Computed values

GGA-PBEsol gives TiWC [P3m1, No. 156] an elastic constant C13 of 134.2 GPa, an elastic constant C33 of 485.4 GPa, an elastic constant C44 of 103.1 GPa, a Poisson's ratio (Hill average) of 0.291, a longitudinal speed of sound in a polycrystal of 6.216 km/s and a transverse speed of sound in a polycrystal of 3.377 km/s.